DFT results

monoclinic Ag2CdSnSe3S [Cm]
functional: HSE06 + SOC
undoped thermopower at 600 K with ∇T along the direction of best electrical conduction: -274 μV/K
undoped thermopower at 900 K with ∇T along the direction of best electrical conduction: -197 μV/K
intrinsic thermopower along the second most conductive direction at 600 K: -518 μV/K
intrinsic thermopower along the second most conductive direction at 900 K: -403 μV/K
Seebeck coefficient α without doping (third most conductive axis, T = 600 K): -631 μV/K
Seebeck coefficient α without doping (third most conductive axis, T = 900 K): -352 μV/K

Ba3Si4P6 [P21/m]
functional: r2SCAN + SOC
remark: The undoped crystal's own electrons and holes change the coefficient by 10 μV/K or more up to 10¹⁹ per cm³ at 900 K, and the second set's often at heavier doping and lower temperature too. Those values hang on the gap, and on giving electrons and holes the same relaxation time. r2SCAN usually makes a gap too narrow. HSE06 gives these bands a gap of 1.08 eV
Seebeck coefficient S of the undoped material at 600 K: -200 μV/K
Seebeck coefficient S of the undoped material at 900 K: -204 μV/K

tetragonal Pt5InP [P4/mmm]
functional: r2SCAN + SOC
remark: The undoped crystal's own electrons and holes change the coefficient by 10 μV/K or more up to 10²⁰ per cm³ at 300 K, up to 10²¹ at 600 K and up to 10²¹ at 900 K, and the second set's often at heavier doping and lower temperature too. Those values, of which some even have their sign reversed, hang on the overlap, and on giving electrons and holes the same relaxation time. r2SCAN can close a real gap. HSE06 gives these bands no gap
Seebeck coefficient S of the undoped material at 300 K: 0 μV/K
Seebeck coefficient S of the undoped material at 600 K: -3 μV/K
Seebeck coefficient S of the undoped material at 900 K: -7 μV/K

orthorhombic La2SnS5 [Pbam]
functional: HSE06 + SOC
intrinsic c-axis thermopower at 300 K: -439 μV/K
intrinsic c-axis thermopower at 600 K: -235 μV/K
intrinsic c-axis thermopower at 900 K: -182 μV/K